Calculated properties

[r2SCAN+rVV10] Cs2TiSb2 (Ibam): 5p-projected electron count per Sb site in the occupied bands = 4.2, occupied Sb 5p band centre relative to the VBM = -1.71 eV
[r2SCAN+rVV10] Ca2GeSe3 (Immm): E_f = -1.57 eV/atom
[r2SCAN meta-GGA] Sr₂LaCu₉ (R-3m): V/N = 17.2 Å³/atom
[HSE06 hybrid DFT] Cd₂CoNpO₆ (P2₁/c): max. abs. magnetic moment per Co atom (within atomic spheres) = 2.59 Bohr magnetons, max. abs. magnetic moment per Np atom (within atomic spheres) = 1.15 Bohr magnetons